Computed values

formula & space group & method & remark & formation energy referenced to the I4/mmm phases of Pt4Zn3Al and Pt4Cd3Al [meV per atom] \\
\hline
AlCd2ZnPt4 & Fmm2, orthorhombic & vdW-DF3-opt1 & doubtful: it includes the strain energy of another functional's geometry & 47.89 \\